DFT results

Formula	System	Method	Remark	Vertical transition level relative to the valence band maximum of InP, q = +1 → +2 [eV]	Reorganization energy in the final charge state, q = +1 → +2 [eV]	Mass-weighted distortion ΔQ (+2/+1) [amu^½ Å]
O vacancy in the interfacial region between Al2O3 and the In-terminated InP(001) substrate	5.8 Å into the amorphous Al2O3 from interface 1, the upper cation-terminated (001) face of InP against Al2O3, at a site bonded to 3 Al	hybrid DFT (HSE06)	one site in one model; one charge is only metastable; a nearby site is lower; a lower state of another sort isn't counted; not converged with the cell's size; a lower structure may be missing; this method missed its lab check; includes rebonding	0.43	2.05	20.8